Task: estimate the PBE0-D3(BJ)//ωB97X-D3(BJ) result for the gas-phase protolysis Ru(MeCp)2 + HI → Ru(MeCp)I + MeCpH (MeCpH: 1-methylcyclopentadiene) (remark: the same calculation in ωB97M-V missed its lab check on transition metals' reaction enthalpies).
Answer: reaction enthalpy at 298 K 166.1 kJ/mol

Q: What does PW6B95-D3(BJ)//ωB97X-D3(BJ) give for the gas-phase protolysis Ta((CH3)3CN)(N(CH3)2)3 + N2H4 → Ta((CH3)3CN)(N(CH3)2)2(NH2NH) + HN(CH3)2 (remark: the same calculation in ωB97M-V missed its lab check on transition metals' reaction enthalpies)?
A: The reaction enthalpy at 298 K is -23.4 kJ/mol.